Crystal & Space group & Case & Method & Remark & Result & experiment \\
\hline
Cs5RbBr6 & P2/m & - & PBE & - & shortest Br–X distance (X in the first shell) 3.717 Å; largest Br–ligand distance in the first coordination shell 4.453 Å & - \\
Al1 Ga1 In1 N3 & P3m1, no. 156 & +2.4% uniaxial deformation along [0001] & GW (G0W0 from PBE) & - & calculated E$_g$^dir 1.452 eV & - \\
Cs2Pb2Cl3I3 & Pmmm & - & HSE06@PBE & - & calculated electronic band gap 1.90 eV & - \\
HfZrV2O8 & C222 & - & PBEsol & doubtful & D(E) averaged from about 0.4 eV below to about 0.4 eV above E$_F$ 0.439 states/eV per atom; spin polarisation in the vicinity of the Fermi level 95.73 % & - \\
ordered In$_{0.2}$Ga$_{0.8}$P$_{0.6}$As$_{0.4}$ & R3m, no. 160 & - & PBEsol & - & orientationally averaged effective hole mass (harmonic average) 0.133 m₀ & - \\
Al2S3 & P-3m1 & - & r²SCAN & - & calculated E$_g$^dir 2.212 eV & Al2S3 (P61): band gap 4.1 eV \\
Mg6 S2 Se3 Te1 & P3m1, no. 156 & - & PBEsol & - & E$_f$ -1.19 eV atom⁻¹ & - \\
Ca3 Se1 Te2 & P$\bar{6}$m2, no. 187 & - & LDA & - & electron band mass 0.48 m₀ & - \\
Cu2MnGaSe4 & I-4 & +0.5% uniaxial strain along [001] & PBEsol & - & a-axis lattice constant 5.511 Å; c 11.24 Å; D$_{calc}$ 5.521 g cm⁻³; mean nearest-neighbour distance 2.390 Å; shortest Ga–X distance (X in the first shell) 2.429 Å; largest Ga–ligand distance in the first coordination shell 2.429 Å & - \\
Al3 Cu2 Ru5 & P2/m, no. 10 & - & PW91 & - & mean atomic volume 13.4 Å^3/atom & - \\
D022 TaGa$_3$ & - & keeping the TaAl$_3$ lattice & PBE+SOC & - & D(E) averaged from about 0.2 eV below to about 0.2 eV above E$_F$ 0.199 states/eV per atom; ⟨v$_F$⟩ 3.357 10⁵ m/s & - \\
B2 ScPt & - & - & PBE & - & D$_{calc}$ 11.08 g cm⁻³; mean nearest-neighbour distance 2.859 Å; a-axis lattice constant 3.301 Å; mean distance d$_{avg}$ of the 8 nearest atoms from the Sc site 2.859 Å & a = 3.268 Å (CsCl type) \\
Al1 In1 N3 Sc1 & P3m1, no. 156 & keeping the ScGaAlN$_3$ lattice & r²SCAN & - & calculated electronic band gap 2.17 eV & - \\
Au1 Cu1 Te1 & Cmcm, no. 63 & - & PBEsol & - & E$_f$ 0.11 eV atom⁻¹ & - \\
ordered W$_{0.75}$Mo$_{0.25}$O$_3$ & Pmm2, no. 25 & -3% uniaxial deformation along [001] & PBEsol & - & a-axis lattice constant 5.349 Å; lattice constant b 10.70 Å; c 3.819 Å; D$_{calc}$ 6.376 g cm⁻³; mean nearest-neighbour distance 1.835 Å; shortest Mo–X distance (X in the first shell) 1.725 Å & - \\
W2TeO9 & Cmmm & -3.6% uniaxial strain along [001], other dimensions held & PET-OMat-S (machine-learned potential) & - & strain energy per atom 37.20 meV atom⁻¹; σ$_{uniaxial}$ (tensile > 0) -22.89 GPa & - \\
Br1 Cl5 K2 Os1 & I4mm, no. 107 & -1.5% (001) biaxial strain & PBE & - & a-axis lattice constant 6.996 Å; c 10.32 Å; D$_{calc}$ 3.456 g cm⁻³; mean nearest-neighbour distance 2.621 Å; shortest Cl–X distance (X in the first shell) 2.345 Å; largest Cl–ligand distance in the first coordination shell 2.366 Å & - \\
Ba2 N2 O12 Si6 Sr1 & P3, no. 143 & under an applied pressure of 3 GPa & r²SCAN & - & electron band mass 0.53 m₀ & - \\
vanadium diselenide & P$\bar{3}$m1, no. 164 & - & PBE+D3(BJ) & not the ground state & D$_{calc}$ 6.149 g cm⁻³; mean nearest-neighbour distance 2.471 Å; a-axis lattice constant 3.300 Å; c 5.981 Å; mean distance d$_{avg}$ of the 6 nearest atoms from the V site 2.471 Å & a = 3.36, c = 6.09 Å (1T) \\
AgSn & P3m1 & - & PBE & doubtful: it relaxed to a cell whose proportions differ from the given one's by over 8% & mean atomic volume 22.9 Å^3/atom & - \\
Bi1 Li2 Nb1 Se6 & P4/m, no. 83 & - & PBEsol & - & E$_f$ -0.43 eV atom⁻¹ & - \\
Cu1 In1 O1 & C2/c, no. 15 & - & SCAN & doubtful: the average over energy may be far from the value at the Fermi level itself, and can even change the other way & D(E) averaged from about 0.4 eV below to about 0.4 eV above E$_F$ 0.181 states/eV per atom & - \\
ordered HfGe$_{0.5}$Si$_{0.5}$O$_4$ & Cmm2, no. 35 & - & LDA & - & calculated electronic band gap 2.70 eV & - \\
Co1 Zn1 & P$\bar{6}$m2, no. 187 & +2.25% (0001) biaxial strain & revPBE & - & D(E) averaged from about 0.2 eV below to about 0.2 eV above E$_F$ 1.126 states/eV per atom; ⟨v$_F$⟩ 2.626 10⁵ m/s; spin polarisation in the vicinity of the Fermi level -69.97 %; maximum site-projected spin moment 1.464 μ_B; average in-plane stress (σ$_{xx}$ + σ$_{yy}$)/2 (tensile > 0) 6.397 GPa & - \\